DFT results

Compound  Symmetry  Theory  Result
K3Sm2AcTe6  C2/m  r2SCAN+rVV10 shifted to the HSE06 gap  refractive index at long wavelengths 2.45; electronic permittivity 6.00; refractive index at 589 nm 2.73; birefringence at long wavelengths 0.155; birefringence at 589 nm 0.268; onset of direct absorption at 1 per μm 2.74 eV
C15H21BrO2  P21, no. 4  r2SCAN+rVV10 shifted to the HSE06 gap  refractive index at long wavelengths 1.72; electronic permittivity 2.96; refractive index at 589 nm 1.75; birefringence at long wavelengths 0.058; birefringence at 589 nm 0.065; Abbe number 34
Ca5Cu2Ir2O12  P1, no. 1  r2SCAN shifted to the HSE06 gap  refractive index at long wavelengths 2.33; electronic permittivity 5.41; refractive index at 589 nm 2.92; birefringence at long wavelengths 0.290; birefringence at 589 nm 0.806; onset of direct absorption at 1 per μm 1.70 eV
Rb2PbPuBr8  P2/m, no. 10  r2SCAN+rVV10 shifted to the HSE06 gap  refractive index at long wavelengths 1.93; electronic permittivity 3.74; refractive index at 589 nm 1.89; birefringence at long wavelengths 0.118; birefringence at 589 nm 0.403; onset of direct absorption at 1 per μm 1.37 eV
Ca3SbP  R3c, no. 161  r2SCAN+rVV10 shifted to the HSE06 gap  refractive index at long wavelengths 2.78; electronic permittivity 7.74; refractive index at 589 nm 3.47; birefringence at long wavelengths 0.011; birefringence at 589 nm 0.051; onset of direct absorption at 1 per μm 2.08 eV
Bi2TeI  R-3m, no. 166  r2SCAN+rVV10 shifted to the HSE06 gap  refractive index at long wavelengths 4.49; electronic permittivity 20.2; refractive index at 589 nm 4.16; birefringence at long wavelengths 0.494; birefringence at 589 nm 0.563; onset of direct absorption at 1 per μm 0.35 eV
ZnMn2(PO4)2·H2O  P21/c, no. 14  r2SCAN+U shifted to the HSE06 gap  refractive index at long wavelengths 1.67; electronic permittivity 2.79; refractive index at 589 nm 1.69; birefringence at long wavelengths 0.033; birefringence at 589 nm 0.035; Abbe number 64
Cu2FeBr4  I-42m  r2SCAN+U+rVV10 shifted to the HSE06 gap  refractive index at long wavelengths 2.02; electronic permittivity 4.07; refractive index at 589 nm 2.10; birefringence at long wavelengths 0.094; birefringence at 589 nm 0.128; onset of direct absorption at 1 per μm 3.09 eV